Simulation summary

At the DFT-PBEsol level, ordered Si₀.₁₂₅Ge₀.₈₇₅ [P-43m] (ε_biax = +1.6% in the (111) plane) shows a strain energy of 5.838 meV per atom and a mean biaxial stress (tension positive) of 2.441 GPa.

According to DFT-PBE, TiMo₂ [Fmmm] (+1.5% (010) biaxial strain, out-of-plane dimension fixed) has an electronic DOS in a window of about ±0.2 eV centered on the Fermi energy of 1.101 states/eV per atom, a mean Fermi speed of 4.340 10⁵ m/s, a strain energy of 10.20 meV per atom and a mean biaxial stress (tension positive) of 6.438 GPa.

According to PBE+D3(BJ), ordered GaTe₀.₇₅S₀.₂₅ [P3m1] (ε_biax = -3% in the (0001) plane) has a volume per atom of 26.6 A^3/atom.

According to DFT-PBE, Sr₂MnFeO₆ [P4/mmm] has an electronic DOS in a window of about ±0.2 eV centered on the Fermi energy of 0.208 states/eV per atom, a spin polarization around the Fermi energy of 30.78 % and a largest atomic spin magnetic moment of 2.915 Bohr magnetons.

At the DFT (LDA) level, MgAl₇ [R-3m] shows a DOS at the Fermi level of 0.389 states/eV per atom.

At the WC level, HfZrGe₂O₈ [I-4] (remark: doubtful: it includes the strain energy of another functional's geometry) shows an enthalpy of formation of -2.66 eV per atom.

At the rev-vdW-DF2 level, HfSn₂S₆ [C2/m] (under an applied pressure of 6 GPa) shows a volume per atom of 20.4 A^3/atom.

According to rVV10, ZnPbSe2 [P4mm] (at 2 GPa) has a calculated band-gap energy of 0.00 eV.

According to DFT-PBEsol, ScAlCO [R3m] (at 20 GPa) (remark: doubtful) has an electronic DOS in a window of about ±0.2 eV centered on the Fermi energy of 0.094 states/eV per atom.

According to MACE-MPA-0 (machine-learned potential), SrPbSn₂O₆ [I-42m] (remark: without LO-TO splitting) has a top zone-centre optical mode of 671 1/cm.

At the MACE-MPA-0 (machine-learned potential) level, AuCo4In3 [P-6m2] (at 2.5 GPa) shows a volume per atom of 17.0 A^3/atom.

According to SevenNet-l3i5 (machine-learned potential), Mg₂Bi [I4/mmm] has a lowest Γ-point phonon frequency excluding acoustic modes (imaginary reported as negative) of 52.24 1/cm.

According to DFT-PBE, Na₂O [Pn-3m] has a calculated minimum direct band gap of 0.598 eV.

According to DFT-PBE, ordered Cs₀.₂Rb₀.₈ [C2/m] has a calculated band-gap energy of 0.00 eV.

According to DFT-PBEsol, ZrSi₃O₈ [C2] ([010], [100] shear strain component = +3%) has a ⟨dNN⟩ of 1.650 Å, a shortest O nearest-neighbour distance of 1.619 Å and a longest O bond length in the first coordination shell of 1.633 Å.

According to DFT-PBEsol, a sheet of GeSb₂Te₄ (remark: doubtful) has an IP of 5.07 eV.

At the PET-OMat-S (machine-learned potential) level, CoNiSi₂ [Pmn2₁] (ε_biax = +1% in the (100) plane) shows a volume per atom of 12.0 A^3/atom.

According to SevenNet-l3i5 (machine-learned potential), TiIrRu₂Si₄ [Pm] has a compression modulus of 193 GPa.

According to DFT-PBEsol, ordered Ge₀.₇₅Si₀.₂₅O₂ [C2] (ε_biax = +1% in the (001) plane) has a volume per atom of 14.9 A^3/atom.

According to optB88-vdW, α-SnS [Pnma] (remark: doubtful) has a direction-averaged hole mass mh (harmonic mean) of 0.338 m_e. When it is measured, the hole mass is 0.95 m_e (orthorhombic, density-of-states).

According to DFT-PBEsol, FeB-type ZrSi (ε_biax = -1.5% in the (001) plane) has a longest Si bond length in the first coordination shell of 2.884 Å and a perpendicular strain ε⊥ along the (001) normal of 0.773 %.

According to DFT (r2SCAN), TiCo₂ [P6₃/mmc] (remark: doubtful) has a net magnetic moment μ of 0.53 μB per atom.

According to DFT (r2SCAN), LiScSe2 [Imma] has a volume per atom of 20.5 A^3/atom.

At the PW91 level, Nb₃WO₈ [P2/m] (ε_biax = +2% in the (001) plane) shows an electronic DOS in a window of about ±0.4 eV centered on the Fermi energy of 0.475 states/eV per atom.

According to DFT (LDA), MoAl₂ [P4/mmm] (ε_biax = +1.5% in the (001) plane) has an electronic DOS in a window of about ±0.2 eV centered on the Fermi energy of 0.509 states/eV per atom and a mean Fermi speed of 3.991 10⁵ m/s.

At the DFT (r2SCAN) level, Ba2LaSbO6 [R-3] (-2% biaxial strain in the (0001) plane) (remark: without LO-TO splitting) shows a top zone-centre optical mode of 745 1/cm.

According to DFT-PBE, CoPt₃GeSi₃ [Pm] (under an applied pressure of 2 GPa) has a longest Pt bond length in the first coordination shell of 2.960 Å and a volume strain εV of -1.105 %.

According to PET-MAD-S 1.6 (machine-learned potential), Pt₄Pd₂Si₃ [Amm2] (remark: without LO-TO splitting) has a top zone-centre optical mode of 390 1/cm.

At the DFT-PBEsol level, Heusler MnCo₂Sb [Fm-3m] shows a volume per atom of 13.1 A^3/atom.

At the PBE+D3(BJ) level, TaMo₃S₅Se₃ [Pm] (uniaxial strain ε = +1.5% along [001]) shows a lattice parameter a of 5.602 Å, a length of lattice vector b of 3.235 Å, a cell parameter along the c axis of 12.43 Å, a crystallographic density Dx of 6.386 g/cc, a ⟨dNN⟩ of 2.442 Å and a shortest S nearest-neighbour distance of 2.406 Å.

At the optB88-vdW level, ordered Mo₀.₇₅W₀.₂₅S₂ [Imm2] (remark: doubtful: it includes the strain energy of another functional's geometry) shows an enthalpy of formation of -1.03 eV per atom.

At the PBE+D3(BJ) level, AlBN₂ [Imm2] shows a volume per atom of 9.6 A^3/atom.